Calculated properties

Within DFT (PBEsol), IrFeBi2O8 [#65] (remark: doubtful) is found to have a volume of 12.7 Å³ per atom.
Within DFT (r2SCAN), monoclinic BaBiO3 [C2/m] (+4.5% uniaxial strain along [001]) is found to have a longest distance from Bi to its first shell of neighbours of 2.341 Å and a mean transverse strain of -1.320 %.